Simulation summary

At the PET-OMAD-S (machine-learned potential) level, LaLuAl2O6 (lanthanum lutetium aluminum oxide) in R32 (+1% (0001) biaxial strain) shows a V/N of 10.7 Å³ per atom.

At the PW91 level, intermetallic IrCo3 in Pm-3m (remark: doubtful) shows an average electron speed at the Fermi level of 2.857 10⁵ m/s.

At the PET-OMat-S (machine-learned potential) level, intermetallic V2WMo in Fm-3m shows an isotropic aggregate VP of 5.219 km/s, a vt (polycrystal) of 2.171 km/s and a Debye temperature from elastic constants of 299.3 K.

At the PBE level, CeCuSnH (cerium copper tin hydride) in P-3m1 shows a V/N of 17.9 Å³ per atom.

According to PET-OMat-S (machine-learned potential), Ag2MnGeSe4 in I-42m (remark: not the ground state) has a formation energy per atom of -0.12 eV atom⁻¹.

According to mBJ, Zn2GaIn3O8 (zinc gallium indium oxide) in Cm has a reciprocal of the direction-averaged inverse hole effective mass of 1.617 m₀.

At the r²SCAN level, D023 MnPd3 in I4/mmm (FM) shows a largest on-site spin moment of 4.311 μB. In the lab, MnPd3 (long-period Cu3Au-type superlattice, I4/mmm) shows an ordered moment of 4.1 μB (powder, for Mn, neutron diffraction).

According to LDA, GaAlS3 (gallium aluminum sulfide) in R-3 has a V/N of 17.3 Å³ per atom.